crystal	space group	system	functional	average volume per atom [Å^3/atom]
NiRhCo2P2	P-62m, #189	under an applied pressure of 5 GPa	CHGNet 0.3.0 (machine-learned potential)	11.4